First-principles data

DFT (PBEsol) predicts that orthorhombic InGa₃As₂Sb₂ (Amm2) has a formation energy from the elements of -0.1 eV/atom.
r2SCAN meta-GGA predicts that monoclinic Ca₂HfTaN₄ (P2/m) has a volume of 12 Å3/atom.
PET-OMAD-S (machine-learned potential) gives orthorhombic Ti₃Ta₃Si₄ (Amm2) a formation energy from the elements of -0.8 eV/atom.
HISS gives YHf2N3 (P-3m1) a density of states N(E) averaged over approximately EF ± 0.2 eV of 0.193 states/eV per atom.